[PBE0-D3(BJ)/SMD//B3LYP-D4 with no outer waters] aqueous conversion of [Mn(CH2N5)(OH)(H2O)4] (distorted octahedral, sextet, ligand bound by 1 ring N) to [Mn(CH2N5)(OH)(H2O)2] (tetrahedral, sextet, ligand bound by 1 ring N), balanced by liquid water; ligand, in any protonation state: 5-aminotetrazolate (remark: not checked against measurements): ΔG°(25 °C) = -4.6 kJ mol⁻¹
[HSE06 on r2SCAN geometries] glassy InGaZnO4, In atom (neighbours O at 2.05, 2.06, 2.07 and 2.13 Å; nearest metal Ga at 3.17 Å; 2.19 Å from the defect) at an O vacancy (charge +2; the missing O was bonded to 3 In; nearest metals In at 2.1 Å, In at 2.2 Å, In at 2.4 Å, Ga at 3.2 Å and In at 3.3 Å) (remark: such values missed their lab check, which had only other elements; a learned potential made the glass): C_Q(¹¹⁵In) = -167 MHz, η (EFG) = 0.69
[DD-PBE0 on HSE06 geometries] sapphire (Al2O3), Zn–N complex (ZnAl–NO), charge -1, spin 1/2, about C1 symmetry, nucleus: Zn with 5 O at 1.94 to 2.19 Å and 1 N at 2.20 Å, part of the defect, 2.2 Å from the atom with the most spin (remark: the isotropic part lacks core polarization): ⁶⁷Zn isotropic hyperfine interaction A_iso = 2.59 MHz, ⁶⁷Zn dipolar hyperfine coupling T (A∥ = a_iso + 2T) = 5.15 MHz
[r2SCAN+rVV10] initially bare α-MoO3(010), after replacing 1.5 O per nm² by S, 1.29 nm² slab cell (remark: the slab may be too thin): E_VBM − E_vac for the upper half of the slab = -8.14 eV, LUMO level of the upper half of the slab relative to vacuum = -6.20 eV